{"compound": "zinc telluride", "space_group": "P6_422", "method": "MACE-MPA-0 (machine-learned potential)", "formation enthalpy [eV/atom]": -0.34, "expt.": "ZnTe (zincblende (B3), F-43m): formation enthalpy -120 kJ/mol (298 K)"}
{"compound": "W2MoS6", "space_group": "Cm", "method": "PET-MAD-S 1.6+D3(BJ) (machine-learned potential)", "formation enthalpy [eV/atom]": -1.03}
{"compound": "YAl3N4", "space_group": "Pmmm", "method": "PET-OMAD-S (machine-learned potential)", "formation enthalpy [eV/atom]": -1.25}
{"compound": "W3VO8", "space_group": "Cm", "method": "GGA-PBE", "remark": "doubtful: it includes the strain energy of another functional's geometry", "formation enthalpy [eV/atom]": -1.91}
{"compound": "orthorhombic palladium monogermanide", "method": "LAK", "remark": "doubtful: it includes the strain energy of another functional's geometry", "formation enthalpy [eV/atom]": -0.26}
{"compound": "CdCl2", "space_group": "R-3m", "system": "sheet, 1 layer", "method": "PBEsol+D3(BJ)", "remark": "doubtful: it includes the strain energy of another functional's geometry", "formation enthalpy [eV/atom]": -1.11}
{"compound": "HfTiV2Si8", "space_group": "Cm", "method": "PET-OMat-S (machine-learned potential)", "formation enthalpy [eV/atom]": -0.41}
{"compound": "Na2SeO3", "space_group": "P321", "method": "r²SCAN", "remark": "doubtful: it includes the strain energy of another functional's geometry", "formation enthalpy [eV/atom]": -1.58, "expt.": "Na2SeO3 (P21/c): formation enthalpy -958.6 kJ/mol (298 K)"}
{"compound": "Al2PAs", "space_group": "Cm", "method": "GGA-PBEsol", "remark": "doubtful: it includes the strain energy of another functional's geometry", "formation enthalpy [eV/atom]": -0.50}
{"compound": "quartz (silica)", "space_group": "P3_221", "method": "SevenNet-0+D3(BJ) (machine-learned potential)", "formation enthalpy [eV/atom]": -2.87, "expt.": "formation enthalpy -910.94 kJ/mol, or -3.1471 eV/atom (alpha, 298 K)"}
{"compound": "MgZnSi2N4", "space_group": "Pc", "method": "PET-OMAD-S (machine-learned potential)", "formation enthalpy [eV/atom]": -1.12}
{"compound": "Ga2PAs", "space_group": "Pm", "method": "r²SCAN", "formation enthalpy [eV/atom]": -0.49}
{"compound": "Hf4C3N", "space_group": "Pm-3m", "method": "r²SCAN", "remark": "doubtful: it includes the strain energy of another functional's geometry", "formation enthalpy [eV/atom]": -1.44}
{"compound": "KAg3Se2", "space_group": "C2/m", "method": "r²SCAN", "formation enthalpy [eV/atom]": -0.51}
{"compound": "HfZrN2", "space_group": "Pm", "method": "PET-OMat-S (machine-learned potential)", "formation enthalpy [eV/atom]": -1.82}
{"compound": "Bi2Te3-type indium(III) telluride", "method": "PBE+D3(BJ)", "formation enthalpy [eV/atom]": -0.25, "expt.": "In2Te3 (F-43m): formation enthalpy -191.6 kJ/mol (298.15 K)"}
{"compound": "InGa3Se3S", "space_group": "P3m1", "method": "r²SCAN+D3(BJ)", "remark": "doubtful: it includes the strain energy of another functional's geometry", "formation enthalpy [eV/atom]": -0.67}
{"compound": "Nb2W3S5Se5", "space_group": "Cm", "method": "PET-MAD-S 1.6 (machine-learned potential)", "remark": "doubtful: it includes the strain energy of another functional's geometry", "formation enthalpy [eV/atom]": -0.90}
{"compound": "MgCd2Zn3O6", "space_group": "R3", "method": "GGA-PBEsol", "formation enthalpy [eV/atom]": -1.48}
{"compound": "Zn4Sn4SbP7", "space_group": "P1", "method": "GGA-PBEsol", "formation enthalpy [eV/atom]": -0.14}
{"compound": "Cd2ZnSeTe2", "space_group": "Imm2", "method": "LDA", "formation enthalpy [eV/atom]": -0.42}
{"compound": "InAlPAs", "space_group": "R3m", "method": "r²SCAN+rVV10", "remark": "doubtful: it includes the strain energy of another functional's geometry", "formation enthalpy [eV/atom]": -0.47}
{"compound": "strontium sulfite", "space_group": "P2_1/m", "method": "GGA-PBEsol", "formation enthalpy [eV/atom]": -2.28, "expt.": "SrSO3 (phase not stated): formation enthalpy -1177 kJ/mol (298 K)"}
{"compound": "beta-AlGaO3", "space_group": "C2/m", "method": "TPSS", "formation enthalpy [eV/atom]": -2.50}
{"compound": "ZrHfTi2O8", "space_group": "P-1", "method": "revPBE", "remark": "doubtful: it includes the strain energy of another functional's geometry", "formation enthalpy [eV/atom]": -3.04}
{"compound": "Na8Mg3InPb4", "space_group": "P-6m2", "method": "PET-OMAD-S (machine-learned potential)", "formation enthalpy [eV/atom]": -0.15}
{"compound": "LiBeAs", "space_group": "P4/nmm", "method": "GGA-PBE", "formation enthalpy [eV/atom]": -0.49}
{"compound": "W3MoO12", "space_group": "P4", "method": "GGA-PBEsol", "formation enthalpy [eV/atom]": -2.13}
{"compound": "InGaNAs", "space_group": "P3m1", "method": "revPBE+D3(BJ)", "remark": "doubtful: it includes the strain energy of another functional's geometry", "formation enthalpy [eV/atom]": 0.24}
{"compound": "Ga3AlAs2P2", "space_group": "Cm", "method": "SevenNet-l3i5+D3(BJ) (machine-learned potential)", "formation enthalpy [eV/atom]": -0.41}
{"compound": "BGSe", "space_group": "Pc", "method": "SevenNet-l3i5+D3(BJ) (machine-learned potential)", "formation enthalpy [eV/atom]": -0.88}
{"compound": "In2AlAsSb2", "space_group": "Cm", "method": "MACE-MPA-0 (machine-learned potential)", "formation enthalpy [eV/atom]": -0.18}